Computed values

- CsCl-type AlPt: DFT (LDA) atomic volume 14.1 Å^3/atom
- Cu2Li2SeTe (P4mm, No. 99), neutral V_Te center, 24-atom cell, chemical potentials of the pure elements: optB88-vdW formation energy 2.08 eV